First-principles data

Within vdW-DF-C09, Ta4TiC5 (Immm) is found to have an average DOS within approximately ±0.2 eV of the Fermi level of 0.298 states/eV per atom.
Within HSE06, Ag<sub>3</sub>Zn<sub>3</sub>Al<sub>2</sub> (No. 12) (remark: doubtful: it includes the strain energy of another functional's geometry) is found to have a heat of formation of 0.00 eV/atom.
Te substituting for Se (site 2 of 4) in TiHf2TaSe8 (P2/m) (1 in 16) was studied in HSE06+D3(BJ) (remark: doubtful: it includes the strain energy of another functional's geometry), where its substitutional energy equals 0.67 eV.
FePdNi6 (P-6m2) was studied in LDA, where its average DOS within approximately ±0.4 eV of the Fermi level equals 1.316 states/eV per atom, its spin polarisation of the electronic states near the Fermi level equals -54.84 % and its max. atomic spin moment m<sub>s</sub> equals 2.765 μB.
The (010) surface plane of SrAuIn (No. 62) (slab thickness = 7.1 Å) was studied in PBEsol, where its specific surface energy equals 0.86 J/m2.
A neutral arsenic vacancy (V<sub>As</sub>) (next to 6 Hf) in HfZrSbAs (No. 164) (32-atom cell, chemical potentials of the pure elements) was studied in r²SCAN, where its energy of formation equals 4.63 eV.
The (101) surface plane of YV<sub>2</sub>Al<sub>4</sub> (No. 139) (slab thickness = 4.1 Å) was studied in PBEsol, where its E<sub>vac</sub> − E<sub>F</sub> equals 4.59 eV.
Y<sub>5</sub>Ge<sub>3</sub> (No. 69) was studied in BEEF-vdW, where its average DOS within approximately ±0.4 eV of the Fermi level equals 0.999 states/eV per atom.